r2SCAN+rVV10 predicts that AlMe3 adsorbed on bare α-quartz SiO2(0001), closed by siloxane bridges (0.70 intact molecules per nm²) has a sum of the net atomic Bader charges over the adsorbate of 0.03 e and a ΔE_vac on adsorption of 0.36 eV.
r²SCAN gives a vacancy of O in monoclinic HfO2 (space group P21/c) (on the O site with 3 Hf neighbours at a mean 2.08 Å, net spin 1 μB at charge +1 and 0 μB at charge 0, in a metastable form at charge 0) (remark: such values missed their lab check) a Franck–Condon relaxation energy in charge state +1 after a vertical transition from charge state 0 of 1.00 eV, a Huang–Rhys factor in charge state +1, starting from the geometry of charge state 0 of 34, an effective harmonic phonon energy of the q = +1 potential energy curve in the +1/0 configuration coordinate diagram of 24 meV, a Franck–Condon relaxation energy in charge state 0 after a vertical transition from charge state +1 of 0.92 eV, a Huang–Rhys factor in charge state 0, starting from the geometry of charge state +1 of 32 and an effective harmonic phonon energy of the q = 0 potential energy curve in the +1/0 configuration coordinate diagram of 22 meV.
LAK with a full core hole on r2SCAN geometries predicts that an O atom (neighbours Ga at 1.89 Å (which has 4 O), Zn at 1.96 Å (4 O), Zn at 1.99 Å (4 O), Zn at 2.00 Å (4 O)) in InGaZnO₄ with an amorphous structure (defect-free, melt-quenched sample 6, broadened by 1 eV, energy scale aligned to the experimental peak of ZnO) (remark: such values missed their lab check; a learned potential made the glass) has a rising-edge energy at 0.25 Mb in the O K-edge absorption spectrum of 533.02 eV, a normalized first moment of the O K-edge XAS spectrum over 528–548 eV of 538.69 eV, a X-ray absorption peak energy E_p (O K edge, 1st of 2 peaks) of 535.5 eV and an energy of the 2nd of 2 peaks in the O K-edge XANES of 543.9 eV.
harmonic transition-state theory on rev-vdW-DF2 gives the reaction Ni(tmeda)Cl* → NiCl* + tmeda* on Ni/Si-terminated NiSi(111) (tmeda: tetramethylethylenediamine) (remark: this method missed its lab check on barriers) a 200 °C forward rate constant, log10(k/s⁻¹) of 8.9, a 300 °C forward rate constant, log10(k/s⁻¹) of 9.8, a 400 °C forward rate constant, log10(k/s⁻¹) of 10.4 and a log10 of the reverse rate coefficient in s⁻¹ per surface site at 300 °C, for unit coverages of the reacting species of 7.4.
a collision-limit estimate on PBE0-D3(BJ) predicts that the gas-phase reaction Y(iPr-fmd)3 → Y(iPr-fmd)2 + iPr-fmd (iPr-fmd: N,N'-diisopropylformamidinato) (remark: not checked against measurements; the functionals disagree widely) has an upper bound on log10(k∞/s⁻¹) at 200 °C of -31.3, an upper bound on log10(k∞/s⁻¹) at 300 °C of -21.8 and an upper bound on log10(k∞/s⁻¹) at 400 °C of -15.1.
r2SCAN+rVV10 predicts that WCl5 adsorbed on a full inhibitor layer of bis(dimethylamino)dimethylsilane (bound by SiMe2(NMe2)2 + H* → SiC4H12N* + C2H7N; 1.8 per nm²) on amorphous Al2O3 with 7.2 OH per nm² (1.11 nm² cell) (remark: it binds more strongly between the inhibitors; one patch of a glass that a learned potential made; the slab has a lower form) has a d(Cl_ads–H_surf), shortest of 2.45 Å, a shortest tungsten–nitrogen distance, from the molecule to an inhibitor of 2.32 Å, a height of the precursor W atom above the topmost heavy atom of the undisturbed layer of 0.2 Å and a sum of the Bader net atomic charges over the adsorbed molecule of -0.22 e.
harmonic transition-state theory on rev-vdW-DF2 gives the reaction Ru(C2H5)Cp(CO)2* → Ru(cyclo[CCHCHCHCH])(C2H5)(CO)2* + H* on Ru(0001) precovered with 10.1 O per nm² (supercell area of 1.59 nm²) (remark: this method missed its lab check on clean surfaces' barriers; any barrier to entering the layer is left out; may be too fast, as any rise to the separated fragments isn't counted) a log10(s_r) at 300 °C, with s_r the reactive sticking coefficient without blocking by the layer of -4.4.
rev-vdW-DF2 gives cyclo[C(CH₂CH₃)CH₂CH₂CHCHCH]* on Mo(321) (remark: this method missed its lab check on binding energies) a harmonic-oscillator adsorption free energy at 10 Pa, 200 °C of -1.61 eV, a harmonic-oscillator adsorption free energy at 10 Pa, 300 °C of -1.30 eV and a harmonic-oscillator adsorption free energy at 10 Pa, 400 °C of -1.01 eV.